First-principles data

| Crystal | Symmetry | Case | Functional | Remark | Result |
|---|---|---|---|---|---|
| Ru(PF3)4 adsorbed on Ru(0001) precovered with 7.5 O per nm² | - | 1.59 nm² cell | RPBE//rev-vdW-DF2 | the same calculation in rev-vdW-DF2 missed its lab check on clean surfaces; an adsorbed state may be short-lived | formation energy taking Ru(s), HF(g), PH3(g) and H2(g) as the reference states -3.65 eV; weakening of adsorption relative to the clean surface (positive if weaker) 1.52 eV |
| gas-phase ion-pair formation e⁻ + B(OMe)2 → B(OMe)⁺ + OCH3⁻ + e⁻ | - | - | PBE0-D3(BJ)//ωB97X-D3(BJ) | not checked against measurements | 0 K thermochemical limit for the reaction 11.17 eV |
| W | No. 229 | O atoms randomly occupying interstitial sites, concentration of 6.0 per 100 host sites, no thermal vibrations, isotropic average | r2SCAN + Kubo-Greenwood on PBEsol geometries | not checked against measurements; spin-orbit coupling, which is left out, would probably raise it | ρ0 54.2 μΩ·cm; concentration-normalised residual resistivity of the defects 9.0 μΩ cm per % of sites |
| gas-phase dissociative electron attachment e⁻ + ZrH(NHMe)3 → ZrH(NHMe)2⁻ + NHMe | - | - | ωB97M-V//ωB97X-D3(BJ) | not checked against measurements | 0 K thermochemical limit for the reaction 3.92 eV |
| amorphous SiO2 with 4.1 OH per nm² | - | reaction O-[C3H9Si]* + Ir(acac)3 → O-Ir(acac)2* + [C3H9Si]acac (Ir(acac)3 = tris(acetylacetonato)iridium) at a full inhibitor layer of (dimethylamino)trimethylsilane (bound by SiMe3(NMe2) + H* → SiC3H9* + C2H7N; 2.8 per nm²), 1.45 nm² cell, gas at 10 Pa | transition-state theory on r2SCAN+rVV10 | not checked against measurements; crowded by its periodic images; from a constrained structure, not a true saddle; one patch of a glass that a learned potential made; the slab has a lower form; with estimated vibrations | lg(A/s⁻¹) for the forward reaction of the adsorbed reactant, T = 250 °C 10.5; log10(k/s⁻¹) from the adsorbed state at 250 °C -38.2 |
| freestanding (100)-oriented tetragonal HfO2 (P42/nmc) thin film with a thickness of 8 cation layers | - | top and bottom surfaces each with 1 H2O added per 37 Å², Miller indices of the 3.6 × 3.6 × 5.2 Å cell | r2SCAN+rVV10 | not checked against measurements; it may have no barrier to the lower form; sensitive to the arrangement of H; only metastable | eff. coordination no., cation layer 1 from the higher-vacuum-level side 5.7; eff. coordination no., cation layer 2 from the higher-vacuum-level side 6.3; eff. coordination no., cation layer 3 from the higher-vacuum-level side 7.1; eff. coordination no., cation layer 4 from the higher-vacuum-level side 6.8; eff. coordination no., cation layer 5 from the higher-vacuum-level side 6.8; eff. coordination no., cation layer 6 from the higher-vacuum-level side 6.5 |
| polar orthorhombic (Pca21) Hf0.5Zr0.5O2 with Ni on 9.38% of the cation sites and compensating vacancies on 4.69% of the O sites | - | stress-free, one quasi-random Zr15Hf14Ni3O61 cell | r2SCAN | not checked against measurements | average high-frequency dielectric constant ε∞ 4.83 |
| CH3NCCH2(ads) on NiAl(110) with Al/Ni termination | - | - | optB88-vdW//rev-vdW-DF2 | the same calculation in rev-vdW-DF2 missed its lab check on binding energies | G_ads (harmonic), 10 Pa, 200 °C -0.44 eV; G_ads (harmonic), 10 Pa, 300 °C -0.14 eV; G_ads (harmonic), 10 Pa, 400 °C 0.15 eV |
| the gas-phase dissociative ionization e⁻ + InCl2(NMe3) → InCl(NMe3)⁺ + Cl + 2 e⁻ | - | - | B2GP-PLYP-D3(BJ)//ωB97X-D3(BJ) | not checked against measurements | 0 K thermochemical limit for the reaction 10.09 eV |
| the gas-phase dissociative electron attachment e⁻ + GaBr3(CO) → GaBr2(CO) + Br⁻ | - | - | r2SCAN-D4//ωB97X-D3(BJ) | not checked against measurements | 0 K thermochemical limit for the reaction 0.29 eV |
| amorphous InGaZnO4 with a low mass density of 5.24 g cm⁻³ | - | In atom (neighbours O at 2.10, 2.14, 2.18, 2.20, 2.22 and 2.28 Å; nearest metal Ga at 2.86 Å; 4.01 Å from the defect) at an O vacancy (charge +1; the missing O was bonded to 2 In and 1 Ga; nearest metals In at 2.4 Å, In at 2.5 Å, Ga at 3.1 Å, Ga at 3.1 Å and In at 3.5 Å) | LAK on r2SCAN geometries | a learned potential made the glass; this form is never the stable one in HSE06 | site-projected s spin magnetisation (PAW sphere) 0.005 electrons; p-orbital spin population in the atom's PAW sphere 0.002 electrons; atomic d spin population ρd within the PAW radius 0.001 electrons |
| gas-phase reaction TeBr2 → TeBr + Br | - | - | CCSD(T)//PBE0-D3(BJ) | spin-orbit coupling is treated only roughly | bond-breaking enthalpy at 298 K 195.4 kJ/mol |
| hydroxylated monoclinic ZrO2(-111), with 4.5 bridging OH per nm² | - | reaction O-[C3H9Si]* + HfCl4 → O-HfCl3* + [C3H9Si]Cl at a full inhibitor layer of (dimethylamino)trimethylsilane (bound by SiMe3(NMe2) + H* → SiC3H9* + C2H7N; 3.0 per nm²), less one molecule per cell,, 1.33 nm² cell | ωB97M-V//r2SCAN+rVV10 | not checked against measurements | ΔE‡ relative to the separated reactants -1.23 eV; activation barrier relative to the adsorbed state 1.37 eV; adsorbed-product state energy with respect to the isolated reactants -2.68 eV; energy of the separated products relative to the separated reactants -1.68 eV |
| the reaction NH2* → NH* + H* on Co(0001) | - | - | harmonic transition-state theory on r2SCAN+rVV10//rev-vdW-DF2 | the same calculation in rev-vdW-DF2 missed its lab check on barriers | log10 k_fwd (s⁻¹) at 200 °C 6.7; log10 k_fwd (s⁻¹) at 300 °C 7.8; log10 k_fwd (s⁻¹) at 400 °C 8.5; log10 of the backward rate constant in site⁻¹ s⁻¹ at 300 °C and unit coverages 4.4 |
| boron at a Σ13 (431)[-111] symmetrical tilt grain boundary in body-centered cubic molybdenum | - | interstitial site, solute coverage 0.99 atoms/nm² | r2SCAN | - | shortest B-Mo contact 2.20 Å; net Bader charge of the B solute atom -1.02 e; expansion normal to the boundary relative to the clean boundary 0.04 Å |
| TiN(100) (clean surface) | - | reaction MoOF4 → MoOF3* + F* at a full inhibitor layer of butanethiol (bound by BuSH → C4H9S* + ½ H2; 5.6 per nm²), less one molecule per cell,, cell footprint 1.78 nm² | rev-vdW-DF2//r2SCAN+rVV10 | not checked against measurements; from a constrained structure, not a true saddle; the inhibitors move aside, over an unknown barrier; the reference layer relaxed to a lower form; the top may be a constrained point on the way into the layer | ΔE‡ relative to the separated reactants -0.56 eV; shift of the transition-state energy by the inhibitor, inhibited less uninhibited surface, each at its best site 2.69 eV |